PBEsol gives neutral Ti on the Co site in Co3 Ti7 (P6$_{3}$mc, #186) (40-atom cell) a density of states within about 0.4 eV of the Fermi level of 1.231 states/eV per atom.